Calculated properties

Task: estimate the r2SCAN+rVV10 result for BaPdCl4 in Pbcn.
Answer: average QTAIM atomic volume of Ba 26.4 Å³, average QTAIM atomic volume of Pd 18.4 Å³ and average QTAIM atomic volume of Cl 28.6 Å³

Task: estimate the DFT (r2SCAN) result for Pd8BiSb2 in P-1.
Answer: average QTAIM atomic volume of Pd 17.1 Å³, average QTAIM atomic volume of Bi 20.4 Å³ and average QTAIM atomic volume of Sb 17.1 Å³

Task: estimate the r2SCAN+rVV10 result for C12H16FNO4 in P-1.
Answer: average QTAIM atomic volume of C 8.7 Å³, average QTAIM atomic volume of H 5.8 Å³, average QTAIM atomic volume of O 15.2 Å³, average QTAIM atomic volume of N 10.2 Å³ and average QTAIM atomic volume of F 15.7 Å³

Task: estimate the DFT (r2SCAN) result for BaAgF4 in Cmcm.
Answer: average QTAIM atomic volume of Ag 14.3 Å³, average QTAIM atomic volume of Ba 26.0 Å³ and average QTAIM atomic volume of F 15.2 Å³